First-principles data

rhombohedral ordered Mg0.5Zn0.5Se (11-20) in R3m, rhombohedral, 8.2 Å film by PBE0@PBE -> calculated smallest direct gap 3.975 eV
rock-salt ScN in Fm-3m, (110) surface, 9.6 Å film by GGA-PBE -> electron affinity 2.9 eV
NbSiC2 in P3m1, neutral Si vacancy (site 2 of 2), 32-atom cell, from the pure elements by PET-OMat-S (machine-learned potential) -> formation energy 5.4 eV
tetragonal Mg3As2 in P42/nmc, tetragonal, neutral V_As (site 1 of 3), 40-atom cell, Mg-rich by AM05 (remark: doubtful: it includes the strain energy of another functional's geometry) -> formation energy 2.2 eV
hexagonal AlTi (11-20) in P-6m2, hexagonal, 10.1 Å film by PET-OMAD-S (machine-learned potential) -> surface energy 1.7 J/m²
Hf2ZrSnTi4O16 in C2 by GGA-PBE (remark: doubtful) -> mean electron effective mass 2.07 electron masses
GeSb2SeTe3, Bi_Te (next to 3 Ge) in a sheet, 1 in 12 by GGA-PBEsol -> substitution energy 1.0 eV
hexagonal NbHfCN in P-6m2, hexagonal, B_C, 1 in 8 by r²SCAN -> density of states within about 0.4 eV of the Fermi level 0.142 states/eV per atom